DFT results

SevenNet-l3i5 (machine-learned potential) gives Mn3Ni3Ge2 in #166 a lowest Γ-point phonon frequency excluding acoustic modes (imaginary reported as negative) of 92.54 cm⁻¹.
PET-OMAD-S (machine-learned potential) predicts that Ge3C in #156 has a lowest Γ-point phonon frequency excluding acoustic modes (imaginary reported as negative) of 32.02 cm⁻¹.
PET-MAD-S 1.6 (machine-learned potential) gives AlCu in Pmmn (+2.4% biaxial strain in the (010) plane) a lowest Γ-point phonon frequency excluding acoustic modes (imaginary reported as negative) of 129.8 cm⁻¹.
PET-MAD-S 1.6 (machine-learned potential) gives Hf2GeSiTe2 in #115 (remark: doubtful: it relaxed to a cell whose proportions differ from the given one's by over 8%) a lowest Γ-point phonon frequency excluding acoustic modes (imaginary reported as negative) of 61.43 cm⁻¹.
DFT (PBE) gives a 2D form of AuAlSe2 (biaxially strained in plane by +1.5%) a lowest Γ-point phonon frequency excluding acoustic modes (imaginary reported as negative) of -61.59 cm⁻¹.
PET-OMat-S (machine-learned potential) gives Sn2SSe in #25 (-1.5% strain along [010], no Poisson relaxation) a lowest Γ-point phonon frequency excluding acoustic modes (imaginary reported as negative) of -61.79 cm⁻¹.
DFT (PBE) gives theta-Al2O3 (under +2.25% shear between [001] and [010]) a lowest Γ-point phonon frequency excluding acoustic modes (imaginary reported as negative) of 187.3 cm⁻¹.
DFT-LDA gives SnGeSi4 in #156 (ε_[1-100] = -0.75%, uniaxial) a lowest Γ-point phonon frequency excluding acoustic modes (imaginary reported as negative) of 62.25 cm⁻¹.
SevenNet-l3i5 (machine-learned potential) gives InGaS2 in I222 a lowest Γ-point phonon frequency excluding acoustic modes (imaginary reported as negative) of -76.62 cm⁻¹.
SevenNet-l3i5+D3(BJ) (machine-learned potential) gives ScCu2AlO4 in #164 a lowest Γ-point phonon frequency excluding acoustic modes (imaginary reported as negative) of 56.55 cm⁻¹.
DFT (PBEsol) predicts that HfCoSi in #216 has a lowest Γ-point phonon frequency excluding acoustic modes (imaginary reported as negative) of 195.3 cm⁻¹.
DFT (PBEsol) gives ScLuO3 in P3m1 (+2.4% biaxial strain in the (0001) plane, other dimensions held) a lowest Γ-point phonon frequency excluding acoustic modes (imaginary reported as negative) of 141.7 cm⁻¹, an average high-frequency dielectric constant of 4.772, a polarization-averaged long-wavelength refractive index of 2.185 and a birefringence (ne − no) of -0.048.
MACE-MPA-0 (machine-learned potential) gives Mg4PbSi in #160 a lowest Γ-point phonon frequency excluding acoustic modes (imaginary reported as negative) of 59.73 cm⁻¹.
MACE-MPA-0 (machine-learned potential) gives SiZr2NbO8 in #115 a lowest Γ-point phonon frequency excluding acoustic modes (imaginary reported as negative) of -178.8 cm⁻¹.
DFT-LDA gives pyrite-type MgO2 (biaxially strained by +0.5% in the (110) plane) a lowest Γ-point phonon frequency excluding acoustic modes (imaginary reported as negative) of 219.3 cm⁻¹, an average high-frequency dielectric constant of 3.012 and a polarization-averaged long-wavelength refractive index of 1.735.
DFT (r2SCAN) gives SnSiGe2 in P3m1 (+3% biaxial strain in the (0001) plane) a lowest Γ-point phonon frequency excluding acoustic modes (imaginary reported as negative) of 55.14 cm⁻¹.
rev-vdW-DF2 predicts that WMoTe4 in #187 has a lowest Γ-point phonon frequency excluding acoustic modes (imaginary reported as negative) of 23.70 cm⁻¹.
MACE-MPA-0 (machine-learned potential) predicts that SrGeCO in P3m1 has a lowest Γ-point phonon frequency excluding acoustic modes (imaginary reported as negative) of 82.78 cm⁻¹.
PBE+D3(BJ) gives tetragonal BiOI in #129 (biaxially strained by -0.8% in the (001) plane) a lowest Γ-point phonon frequency excluding acoustic modes (imaginary reported as negative) of 55.92 cm⁻¹, an average high-frequency dielectric constant of 7.883 and a polarization-averaged long-wavelength refractive index of 2.808.
DFT (PBEsol) predicts that CuGaO2 in #194 (in the CuAlO2 lattice) has a lowest Γ-point phonon frequency excluding acoustic modes (imaginary reported as negative) of 37.55 cm⁻¹, an average high-frequency dielectric constant of 6.141, a polarization-averaged long-wavelength refractive index of 2.478 and a birefringence (ne − no) of -0.365.
PET-MAD-S 1.6+D3(BJ) (machine-learned potential) gives AsSbSTe2 in #160 a lowest Γ-point phonon frequency excluding acoustic modes (imaginary reported as negative) of 26.88 cm⁻¹.
PET-OMat-S (machine-learned potential) gives RhCo7 in #69 a lowest Γ-point phonon frequency excluding acoustic modes (imaginary reported as negative) of 120.3 cm⁻¹.
DFT (PBEsol) gives LaTaO4 in #115 a lowest Γ-point phonon frequency excluding acoustic modes (imaginary reported as negative) of -203.8 cm⁻¹.
MACE-MPA-0 (machine-learned potential) predicts that K2VNbO6 in #225 has a lowest Γ-point phonon frequency excluding acoustic modes (imaginary reported as negative) of -296.5 cm⁻¹.
PBE+D3(BJ) predicts that delta-GaSe (biaxially strained by -2.4% in the (0001) plane) has a lowest Γ-point phonon frequency excluding acoustic modes (imaginary reported as negative) of 12.80 cm⁻¹, an average high-frequency dielectric constant of 7.795 and a polarization-averaged long-wavelength refractive index of 2.792. Experiment gives unstrained GaSe (phase not stated) an electronic permittivity of 7.443 (high frequency) and a refractive index of 3 (at 514 nm).
DFT (PBEsol) gives Cd2SSe in #160 (biaxially strained by +0.5% in the (0001) plane) a lowest Γ-point phonon frequency excluding acoustic modes (imaginary reported as negative) of 38.24 cm⁻¹.
Stillinger-Weber (force field) predicts that CdHg5S6 in #6 has a lowest Γ-point phonon frequency excluding acoustic modes (imaginary reported as negative) of 48.13 cm⁻¹.
GFN1-xTB (tight binding) predicts that SnGe3 in #186 (biaxially strained by -0.5% in the (0001) plane) has a lowest Γ-point phonon frequency excluding acoustic modes (imaginary reported as negative) of 26.16 cm⁻¹.
DFT (PBE) predicts that Sc3Ga2AlN6 in Cm (+1.6% biaxial strain in the (100) plane) has a lowest Γ-point phonon frequency excluding acoustic modes (imaginary reported as negative) of 109.0 cm⁻¹, an average high-frequency dielectric constant of 6.409 and a polarization-averaged long-wavelength refractive index of 2.532.
PET-OMAD-S (machine-learned potential) gives YGaScN3 in #8 a lowest Γ-point phonon frequency excluding acoustic modes (imaginary reported as negative) of 138.6 cm⁻¹.
DFT (PBEsol) gives GaAl3N4 in #156 a lowest Γ-point phonon frequency excluding acoustic modes (imaginary reported as negative) of 129.7 cm⁻¹ and an average high-frequency dielectric constant of 4.838.
PET-OMAD-S (machine-learned potential) predicts that ZrTaTi2Si4 in #47 has a lowest Γ-point phonon frequency excluding acoustic modes (imaginary reported as negative) of -61.33 cm⁻¹.